Task: estimate the r2SCAN+SOC result for ZnPt2Rh (space group Cmmm, No. 65) (biaxially strained by -4.5% in the (001) plane).
Answer: theoretical energy gap 0.00 eV